First-principles data

We ran DFT-PBE on Ge2As2STe4 in Cm and found that its ΔHf is -0.01 eV atom⁻¹.